Simulation summary

Crystal  Space group  System  Theory  Remark  Result
a-InGaZnO4  -  O atom (of a hydroxyl; neighbours In at 2.23 Å (which has 5 O), In at 2.28 Å (6 O), In at 2.52 Å (6 O); H at 0.974 Å; 0.97 Å from the defect) at interstitial H (charge +1; as a hydroxyl; nearest metals In at 2.4 Å, In at 2.6 Å, Ga at 2.9 Å, In at 3.0 Å and Ga at 3.1 Å)  HSE06 ΔSCF on r2SCAN geometries  a learned potential made the glass; without the cell's charged background, about 0.2 eV higher per unit of positive charge  oxygen 1s core-level binding energy minus its mean value in the film without defects 1.46 eV
alpha-quartz SiO2  P3221  interstitial Fe, net spin 4 μB at charge +2 and 3 μB at charge +1  r²SCAN  one vibration describes it poorly; such values missed their lab check  HR factor, q = +2, starting at the q = +1 geometry 47; effective phonon frequency ħΩ for charge state +2 in the +2/+1 configuration coordinate diagram 15 meV; HR factor, q = +1, starting at the q = +2 geometry 63; effective phonon frequency ħΩ for charge state +1 in the +2/+1 configuration coordinate diagram 15 meV; emission bandwidth at 0 K for electron capture by a center of charge +2 0.52 eV